Computed values

crystal, symmetry, case, method, direction-averaged surface stress (tensile positive) [N/m]
(010) orthorhombic Ca2YGa8 surface, "Immm, no. 71", terminated by Ca2YGa8 over Ca2YGa8, r2SCAN, -0.4
(001) orthorhombic Hf3C2N surface, "Immm, no. 71", terminated by a half-occupied layer of HfN over HfC, r2SCAN, 0.8
(100) orthorhombic Ta3GeN surface, "Cmcm, no. 63", terminated by Ta3GeN over Ta3GeN, r2SCAN, 1.4
NdCoC2, Cc, "(010) surface, ending in C over NdCoC", r2SCAN, -0.2
(001) orthorhombic Sc4GeS2 surface, "Cmcm, no. 63", terminated by a half-occupied layer of ScGe over Sc, r2SCAN, 0.6
(010) monoclinic AgCuTiTe3 surface, "C2/m, no. 12", terminated by AgCuTiTe3 over AgCuTiTe3, r²SCAN+rVV10, 0.2
(10-11) trigonal Sr3Te2S surface, "P-3m1, no. 164", terminated by a half-occupied layer of S over Sr, r²SCAN+rVV10, -0.2
(21-31) hexagonal V3AsTe3 surface, "P6_3/m, no. 176", terminated by V over Te, r2SCAN, 0.1
CrO2F2, P21/c, "(10-1) surface, ending in O over F", r²SCAN+rVV10, -0.1
(001) monoclinic AgMgSn2Te4 surface, "P2/m, no. 10", terminated by a half-occupied layer of MgSn over Te, r²SCAN+rVV10, -0.1
SrMnNiP2, I-4m2, "(001) surface, ending in half a plane of Sr over P", r2SCAN, 0.6
(010) monoclinic ZrTiO4 surface, "P2/c, no. 13", terminated by 2 O over Zr, r2SCAN, 2.1
(010) orthorhombic MnFeAl12 surface, "Amm2, no. 38", terminated by 4 Al over MnFeAl4, r2SCAN, 0.6
(201) orthorhombic V4C3 surface, "Cmmm, no. 65", terminated by V4C3 over V4C3, r2SCAN, 3.6
(110) cubic CaIn5O8 surface, "F-43m, no. 216", "terminated by a half-occupied layer of O over a half-occupied layer of In, a half-occupied layer of O and CaIn3O4", r2SCAN, 0.2
(20-1) monoclinic RbSb2 surface, "C2/m, no. 12", terminated by Rb over Sb, r²SCAN+rVV10, 0.2